First-principles data

single gas-phase pair of neutral N and Na atoms, head-on approach along the lowest potential curve found, at the stated c.m. energy by scalar-relativistic LDA (remark: not checked against measurements) => distance of closest approach r$_{0}$ at E = 1 eV 1.560 Å, distance of closest approach r$_{0}$ at E = 3 eV 1.437 Å, distance of closest approach r$_{0}$ at E = 10 eV 1.157 Å, distance of closest approach r$_{0}$ at E = 30 eV 0.879 Å, distance of closest approach r$_{0}$ at E = 100 eV 0.634 Å, distance of closest approach r$_{0}$ at E = 300 eV 0.450 Å
single gas-phase pair of neutral C and Se atoms, head-on approach along the lowest potential curve found, at the stated c.m. energy by scalar-relativistic CCSD(T) (remark: not checked against measurements) => distance of closest approach r$_{0}$ at E = 1000 eV 0.376 Å, distance of closest approach r$_{0}$ at E = 3000 eV 0.2298 Å
single gas-phase pair of neutral Ne and Ca atoms, head-on approach along the lowest potential curve found, at the stated c.m. energy by scalar-relativistic LDA (remark: not checked against measurements) => distance of closest approach r$_{0}$ at E = 1 eV 1.887 Å, distance of closest approach r$_{0}$ at E = 3 eV 1.647 Å, distance of closest approach r$_{0}$ at E = 10 eV 1.384 Å, distance of closest approach r$_{0}$ at E = 30 eV 1.121 Å, distance of closest approach r$_{0}$ at E = 100 eV 0.810 Å, distance of closest approach r$_{0}$ at E = 300 eV 0.591 Å
single gas-phase pair of neutral S and Mn atoms, head-on approach along the lowest potential curve found, at the stated c.m. energy by scalar-relativistic ωB97M-V (remark: not checked against measurements) => distance of closest approach r$_{0}$ at E = 1 eV 1.610 Å, distance of closest approach r$_{0}$ at E = 3 eV 1.536 Å, distance of closest approach r$_{0}$ at E = 10 eV 1.375 Å, distance of closest approach r$_{0}$ at E = 30 eV 1.159 Å, distance of closest approach r$_{0}$ at E = 100 eV 0.898 Å, distance of closest approach r$_{0}$ at E = 300 eV 0.690 Å
single gas-phase pair of neutral O and Sr atoms, head-on approach along the lowest potential curve found, at the stated c.m. energy by scalar-relativistic PBE0 (remark: not checked against measurements) => distance of closest approach r$_{0}$ at E = 1 eV 1.426 Å, distance of closest approach r$_{0}$ at E = 3 eV 1.369 Å, distance of closest approach r$_{0}$ at E = 10 eV 1.236 Å, distance of closest approach r$_{0}$ at E = 30 eV 1.059 Å, distance of closest approach r$_{0}$ at E = 100 eV 0.844 Å, distance of closest approach r$_{0}$ at E = 300 eV 0.643 Å
single gas-phase pair of neutral Ru and Sn atoms, head-on approach along the lowest potential curve found, at the stated c.m. energy by scalar-relativistic MP2 (remark: not checked against measurements) => distance of closest approach r$_{0}$ at E = 30 eV 1.475 Å, distance of closest approach r$_{0}$ at E = 100 eV 1.206 Å
single gas-phase pair of neutral Sr and Hg atoms, head-on approach along the lowest potential curve found, at the stated c.m. energy by scalar-relativistic CCSD(T) (remark: not checked against measurements) => distance of closest approach r$_{0}$ at E = 1000 eV 0.725 Å, distance of closest approach r$_{0}$ at E = 3000 eV 0.526 Å
single gas-phase pair of neutral Li and Y atoms, head-on approach along the lowest potential curve found, at the stated c.m. energy by scalar-relativistic LDA (remark: not checked against measurements) => distance of closest approach r$_{0}$ at E = 1000 eV 0.3063 Å, distance of closest approach r$_{0}$ at E = 3000 eV 0.1763 Å
single gas-phase pair of neutral Li and Cl atoms, head-on approach along the lowest potential curve found, at the stated c.m. energy by scalar-relativistic LDA (remark: not checked against measurements) => distance of closest approach r$_{0}$ at E = 1 eV 1.320 Å, distance of closest approach r$_{0}$ at E = 3 eV 1.260 Å, distance of closest approach r$_{0}$ at E = 10 eV 1.115 Å, distance of closest approach r$_{0}$ at E = 30 eV 0.881 Å, distance of closest approach r$_{0}$ at E = 100 eV 0.591 Å, distance of closest approach r$_{0}$ at E = 300 eV 0.4021 Å
single gas-phase pair of neutral S and Ir atoms, head-on approach along the lowest potential curve found, at the stated c.m. energy by scalar-relativistic CCSD(T) (remark: not checked against measurements) => distance of closest approach r$_{0}$ at E = 300 eV 0.825 Å, distance of closest approach r$_{0}$ at E = 1000 eV 0.590 Å
an isolated pair of neutral S and Os atoms, lowest electronic state found, head-on collision, by centre-of-mass energy by scalar-relativistic CCSD(T) (remark: not checked against measurements) => distance of closest approach r$_{0}$ at E = 300 eV 0.821 Å, distance of closest approach r$_{0}$ at E = 1000 eV 0.586 Å, distance of closest approach r$_{0}$ at E = 3000 eV 0.414 Å
single gas-phase pair of neutral Sc and Hg atoms, head-on approach along the lowest potential curve found, at the stated c.m. energy by scalar-relativistic Hartree-Fock (remark: not checked against measurements) => distance of closest approach r$_{0}$ at E = 1 eV 2.664 Å, distance of closest approach r$_{0}$ at E = 3 eV 2.212 Å, distance of closest approach r$_{0}$ at E = 10 eV 1.808 Å, distance of closest approach r$_{0}$ at E = 30 eV 1.466 Å, distance of closest approach r$_{0}$ at E = 100 eV 1.136 Å, distance of closest approach r$_{0}$ at E = 300 eV 0.879 Å
single gas-phase pair of neutral Na and Sb atoms, head-on approach along the lowest potential curve found, at the stated c.m. energy by scalar-relativistic CCSD(T) (remark: not checked against measurements) => distance of closest approach r$_{0}$ at E = 1000 eV 0.513 Å, distance of closest approach r$_{0}$ at E = 3000 eV 0.3435 Å
single gas-phase pair of neutral Sr and Zr atoms, head-on approach along the lowest potential curve found, at the stated c.m. energy by scalar-relativistic CCSD(T) (remark: not checked against measurements) => distance of closest approach r$_{0}$ at E = 3 eV 2.085 Å, distance of closest approach r$_{0}$ at E = 10 eV 1.780 Å, distance of closest approach r$_{0}$ at E = 30 eV 1.491 Å, distance of closest approach r$_{0}$ at E = 100 eV 1.182 Å, distance of closest approach r$_{0}$ at E = 300 eV 0.911 Å, distance of closest approach r$_{0}$ at E = 1000 eV 0.645 Å
single gas-phase pair of neutral Be and La atoms, head-on approach along the lowest potential curve found, at the stated c.m. energy by scalar-relativistic LDA (remark: not checked against measurements) => distance of closest approach r$_{0}$ at E = 1 eV 1.829 Å, distance of closest approach r$_{0}$ at E = 3 eV 1.638 Å, distance of closest approach r$_{0}$ at E = 10 eV 1.369 Å, distance of closest approach r$_{0}$ at E = 30 eV 1.123 Å, distance of closest approach r$_{0}$ at E = 100 eV 0.829 Å, distance of closest approach r$_{0}$ at E = 300 eV 0.594 Å
single gas-phase pair of neutral Mn and Br atoms, head-on approach along the lowest potential curve found, at the stated c.m. energy by scalar-relativistic CCSD(T) (remark: not checked against measurements; less sure, as one determinant describes the pair poorly) => distance of closest approach r$_{0}$ at E = 1 eV 1.791 Å, distance of closest approach r$_{0}$ at E = 3 eV 1.700 Å, distance of closest approach r$_{0}$ at E = 10 eV 1.516 Å, distance of closest approach r$_{0}$ at E = 100 eV 1.026 Å
an isolated pair of neutral Kr and Os atoms, lowest electronic state found, head-on collision, by centre-of-mass energy by scalar-relativistic MP2 (remark: not checked against measurements) => distance of closest approach r$_{0}$ at E = 300 eV 0.938 Å, distance of closest approach r$_{0}$ at E = 1000 eV 0.692 Å, distance of closest approach r$_{0}$ at E = 3000 eV 0.510 Å
single gas-phase pair of neutral Ne and Mg atoms, head-on approach along the lowest potential curve found, at the stated c.m. energy by scalar-relativistic MP2 (remark: not checked against measurements) => distance of closest approach r$_{0}$ at E = 1000 eV 0.3267 Å, distance of closest approach r$_{0}$ at E = 3000 eV 0.1946 Å
single gas-phase pair of neutral Rh and Re atoms, head-on approach along the lowest potential curve found, at the stated c.m. energy by scalar-relativistic CCSD(T) (remark: not checked against measurements; lacks spin-orbit coupling, which matters here) => distance of closest approach r$_{0}$ at E = 3 eV 1.718 Å, distance of closest approach r$_{0}$ at E = 10 eV 1.571 Å, distance of closest approach r$_{0}$ at E = 30 eV 1.395 Å, distance of closest approach r$_{0}$ at E = 100 eV 1.170 Å
single gas-phase pair of neutral C and Br atoms, head-on approach along the lowest potential curve found, at the stated c.m. energy by scalar-relativistic ωB97M-V (remark: not checked against measurements) => distance of closest approach r$_{0}$ at E = 1000 eV 0.3809 Å, distance of closest approach r$_{0}$ at E = 3000 eV 0.2337 Å
an isolated pair of neutral Se and Y atoms, lowest electronic state found, head-on collision, by centre-of-mass energy by scalar-relativistic r²SCAN (remark: not checked against measurements) => distance of closest approach r$_{0}$ at E = 1 eV 1.842 Å, distance of closest approach r$_{0}$ at E = 3 eV 1.782 Å, distance of closest approach r$_{0}$ at E = 10 eV 1.641 Å, distance of closest approach r$_{0}$ at E = 30 eV 1.422 Å, distance of closest approach r$_{0}$ at E = 100 eV 1.127 Å, distance of closest approach r$_{0}$ at E = 300 eV 0.863 Å
single gas-phase pair of neutral Mg and Cd atoms, head-on approach along the lowest potential curve found, at the stated c.m. energy by scalar-relativistic LDA (remark: not checked against measurements) => distance of closest approach r$_{0}$ at E = 1 eV 2.234 Å, distance of closest approach r$_{0}$ at E = 3 eV 1.948 Å, distance of closest approach r$_{0}$ at E = 10 eV 1.593 Å, distance of closest approach r$_{0}$ at E = 30 eV 1.286 Å, distance of closest approach r$_{0}$ at E = 100 eV 1.002 Å, distance of closest approach r$_{0}$ at E = 300 eV 0.754 Å
single gas-phase pair of neutral Y and Sb atoms, head-on approach along the lowest potential curve found, at the stated c.m. energy by scalar-relativistic CCSD(T) (remark: not checked against measurements; less sure, as one determinant describes the pair poorly) => distance of closest approach r$_{0}$ at E = 30 eV 1.551 Å
single gas-phase pair of neutral Nb and Ba atoms, head-on approach along the lowest potential curve found, at the stated c.m. energy by scalar-relativistic MP2 (remark: not checked against measurements; less sure, as one determinant describes the pair poorly) => distance of closest approach r$_{0}$ at E = 1000 eV 0.712 Å